Crystal  Symmetry  System  Functional  Vibrational energy ħω of O in the fixed host (lower of two modes across the path) [meV]  Vibrational energy ħω of O in the fixed host (higher of two modes across the path) [meV]
orthorhombic titanium monosilicide  Pnma, #62  O_i diffusion, at the highest-energy saddle point for 3D diffusion, O coordinated by 1 Si and 2 Ti  DFT (r2SCAN)  60  94